formula, system, method, remark, result
unsupported (110) nanosheet comprising 3 cationic layers of orthorhombic Pca21-Hf0.5Zr0.5O2, "polar c axis, layer-by-layer Hf/Zr ordering, no adsorbates", HSE06 on r2SCAN+rVV10 geometries, not checked against measurements; it may have no barrier to the lower form; only metastable; the k-mesh can miss a band edge, ionisation energy (face with the higher vacuum level) 5.83 eV; ionisation energy (face with the lower vacuum level) 5.80 eV; electron affinity (face with the higher vacuum level) 1.63 eV; electron affinity (face with the lower vacuum level) 1.60 eV; calculated band gap (counting any surface states) 4.20 eV
free-standing (001) slab of tetragonal (P42/nmc) HfO2 with 6 cation layers, "orientation referred to a 3.6 Å × 3.6 Å × 5.2 Å cell, in-plane strain εxx = εyy = -1.5%, uncovered faces", HSE06 on r2SCAN+rVV10 geometries, not checked against measurements; the k-mesh can miss a band edge, ionisation energy (mean of both faces) 8.63 eV; electron affinity (mean of both faces) 3.12 eV; calculated band gap (counting any surface states) 5.50 eV